crystal  space group  functional  Young's modulus (Voigt–Reuss–Hill average) [GPa]  elastic stiffness coefficient c11 [GPa]  elastic stiffness coefficient c12 [GPa]  elastic stiffness coefficient c13 [GPa]  elastic stiffness coefficient c33 [GPa]  elastic stiffness coefficient c44 [GPa]
Ca2CrIO3  P4/nmm, no. 129  rVV10  81.16  164.4  51.79  22.56  54.69  17.96